{"compound": "Mg2InN", "space_group": "P-3m1, #164", "system": "spin-orbit: if heavy", "method": "DFT-r2SCAN", "ρ_ph(300 K) along the best-conducting direction (r2SCAN, SOC-corrected where applicable) [μΩ·cm]": 17.01, "resistivity anisotropy ρ_max/ρ_min (r2SCAN, with any spin-orbit correction)": 4.41, "Ziman resistivity ρ_e-ph at T = 77 K (r²SCAN plus SOC correction, if any) [μΩ·cm]": 4.82, "phonon-limited TCR at 300 K (r2SCAN, including any SOC correction) [% per K]": 0.351, "Drude relaxation time at 300 K (r2SCAN, with any spin-orbit correction) [fs]": 6.6, "plasma frequency (r2SCAN, with any SOC correction) [eV]": 5.68}